DFT results

Calculations on monoclinic Rb₆HCl₅ (space group #12) with r2SCAN+rVV10 yield a distance to the next valence band of 1.90 eV.